{"formula": "Mg₄TeSe₃", "sg": "Pmn2₁", "xc": "r2SCAN with the gap of HSE06, with independent particles", "film k at 193 nm": 1.84, "film refractive index at 193 nm": 2.30}
{"formula": "NaFe₃Al₉", "sg": "C2/m", "xc": "r2SCAN, with independent particles", "film k at 193 nm": 2.46, "film refractive index at 193 nm": 0.84}
{"formula": "In₄As₃Te", "sg": "I-42m", "xc": "r2SCAN, with independent particles", "film k at 193 nm": 2.23, "film refractive index at 193 nm": 1.16}
{"formula": "InGaBi2", "sg": "I-42d", "xc": "r2SCAN, with independent particles", "film k at 193 nm": 1.97, "film refractive index at 193 nm": 0.74, "film thickness required to reach an optical density of 3 at 193 nm [nm]": 58}
{"formula": "MoRu2", "sg": "C2/m", "xc": "r2SCAN, with independent particles", "film k at 193 nm": 2.89, "film refractive index at 193 nm": 0.85, "film thickness required to reach an optical density of 3 at 193 nm [nm]": 39}
{"formula": "K2NiF4-type Ba₂RuO₄", "sg": "I4/mmm", "xc": "r2SCAN, with independent particles", "film k at 193 nm": 1.28, "film refractive index at 193 nm": 2.11}
{"formula": "In₂SnBi₂", "sg": "C2/m", "xc": "r2SCAN+rVV10, with independent particles", "film k at 193 nm": 1.93, "film refractive index at 193 nm": 0.33}
{"formula": "GeAs₄Se₄", "sg": "P-3m1", "xc": "r2SCAN+D4, with independent particles", "film k at 193 nm": 1.76, "film refractive index at 193 nm": 0.87}
{"formula": "alpha-LiFeO2-type lithium indium oxide", "xc": "r2SCAN with the gap of HSE06, with independent particles", "film k at 193 nm": 0.44, "film refractive index at 193 nm": 2.19}
{"formula": "Er₃Fe₅O₁₂", "sg": "Ia-3d", "xc": "r2SCAN with the gap of HSE06, with independent particles", "film k at 193 nm": 0.76, "film refractive index at 193 nm": 2.11}
{"formula": "Ni₃Se₈", "sg": "R-3", "xc": "r2SCAN, with independent particles", "film k at 193 nm": 1.49, "film refractive index at 193 nm": 1.95}
{"formula": "TiPt2", "sg": "Immm", "xc": "r2SCAN, with independent particles", "film k at 193 nm": 2.10, "film refractive index at 193 nm": 1.27}